| crystal | space group | functional | remark | heat of formation [eV/atom] | lab value |
|---|---|---|---|---|---|
| BaMg2AgSi | I4mm | GGA-PBEsol | - | -0.31 | - |
| KNaPbHgCl6 | R3 | vdW-DF2 | - | -1.49 | - |
| WZ aluminum arsenide | - | GGA-PBEsol | - | -0.43 | AlAs (zincblende, F-43m): formation enthalpy -116.3 kJ/mol, or -0.6027 eV/atom (300 K) |
| Hf2Ge | I4/mcm | r²SCAN | - | -0.72 | - |
| Yb2Ag3RuSi4 | C222 | TPSS | doubtful: it includes the strain energy of another functional's geometry | -0.40 | - |
| Ti2Pt2TlSb | I-42d | r²SCAN | - | -0.74 | - |
| ScPt7 | Fm-3m | MACE-MPA-0 (machine-learned potential) | - | -0.53 | - |
| Bi4S3OCl4 | P3m1 | HSE | doubtful: it includes the strain energy of another functional's geometry | -0.68 | - |
| Y2Ir2Cd | Immm | HSE | - | -0.79 | - |
| Ba2SrInC | P4/mmm | MS2 | doubtful: it includes the strain energy of another functional's geometry | 0.22 | - |
| MgBeGe2As4 | I-4 | GGA-PBEsol | - | -0.16 | - |
| CdZn3SeTe3 | Amm2 | PET-MAD-S 1.6 (machine-learned potential) | - | -0.60 | - |
| kesterite CuAgZnSnS4 | - | HSE | - | -0.53 | - |
| Cs3TlF4 | R3m | r2SCAN-L | - | -2.54 | - |
| Ba2GeSiN4 | I-4 | LDA+SOC | doubtful: it includes the strain energy of another functional's geometry | -1.09 | - |
| NbRuP | F-43m | rSCAN | - | -0.71 | - |
| Pt2Pd2Co3Ni | C2/m | PET-OMat-S (machine-learned potential) | - | -0.03 | - |
| Cu2CdGeS2Se2 | Fmm2 | r²SCAN | - | -0.47 | - |
| CdZn2Se3 | P31m | r2SCAN+D3(BJ) | - | -0.78 | - |
| iridium monoboride | Pnma | WC | doubtful: it includes the strain energy of another functional's geometry | -0.20 | - |
| CuNiSb | P4/nmm | r²SCAN | - | -0.09 | - |
| PbSnSeTe | R3m | GGA-PBEsol | - | -0.40 | - |
| Rh7Pt | Fm-3m | BEEF-vdW | - | 0.00 | - |
| Rb3Al2GaBi3H3 | R3 | GGA-PBEsol | - | -0.26 | - |